Simulation summary

At the PET-MAD-S 1.6 (machine-learned potential) level, VTi<sub>3</sub>Si<sub>2</sub>Ge<sub>2</sub> (Pmmm, orthorhombic) (remark: without LO-TO splitting) shows a highest zone-center phonon frequency of 393 cm⁻¹.